With DFT-r2SCAN, we obtain for an O atom (bonded to 1 In, 1 Ga and 2 Zn; 2.78 Å from the defect) at an O vacancy holding one H (charge -1; as H on metal; the missing O was bonded to 1 Ga and 3 Zn; nearest metals Zn at 2.0 Å, Ga at 2.2 Å, Zn at 2.5 Å, Zn at 2.5 Å and Zn at 2.7 Å) in low-density amorphous InGaZnO4 (5.53 g/cm³) (remark: not checked against measurements; a learned potential made the glass; it may ionize in a larger cell; metals trap two of the electrons, and in HSE06 such forms are almost never as stable as charge +1; without the cell's charged background, about 0.2 eV higher per unit of positive charge; with the core hole its sign may differ) an initial-state O 1s binding-energy shift (relative to its element's mean in the defect-free film) of 0.32 eV and an initial-state O 1s binding-energy shift (relative to the same atom without the defect) of 0.31 eV. Calculations on the band of the bend of CH bonded to two C and Hf (mixed with the C-C stretch of CH bonded to two C and Hf; the 3rd highest in wavenumber of 6 such; 2 modes per cell) at the reacting site after the step O-Hf(C5H5)(NMe2)2* → O-HfH(C5H5)(NMe2)* + MeN=CH2 (earlier: HfCp(NMe2)3 binds at O-H and loses NMe2 as HNMe2) on hydroxylated α-cristobalite SiO2(101) (single silanols, 4.9 OH/nm²) (1.6 nm² cell) with r2SCAN+rVV10 (remark: such values missed their lab check in r2SCAN+rVV10; the product may have lower forms) yield a harmonic wavenumber (intensity-weighted mean) of 1076 cm-1. With LAK on r2SCAN geometries, we obtain for an O atom (bonded to 3 In and 1 Ga; to 2 In and 1 Ga without the defect; 2.59 Å from the defect) at interstitial H (charge -1; as a hydroxyl; nearest metals Ga at 2.3 Å, Zn at 2.4 Å, Zn at 2.5 Å, Ga at 2.6 Å and In at 2.8 Å) in amorphous 1:1:2 indium-gallium-zinc oxide (remark: such values missed their lab check; a learned potential made the glass; metals trap two of the electrons, and in HSE06 such forms are almost never as stable as charge +1; includes a lasting rearrangement of the glass) a quadrupole coupling C_Q of ¹⁷O of 3.11 MHz. With r2SCAN-D4/SMD//B3LYP-D4, we obtain for the reaction in which HF cleaves the Hf–N bond of Hf(OH)3-NHHf(OH)3, a model fragment of an oxidised hafnium nitride surface, in an aqueous medium (3 further explicit waters, etchant at 1 mol/L, a path on which the metal first binds the new group) (remark: this method missed its lab check; the change with temperature is unreliable; rough, as its top isn't a saddle; the metal has fewer neighbors than in many solids, so may react far more easily than its film; the metal may hold too few waters; ωB97M-V's barriers on metals are below measured ones; forms with a further bridge, which can be much lower, were left out) a log10 of the Eyring rate per bond in s⁻¹ (80 °C, 1 mol/L of etchant) of 6.7.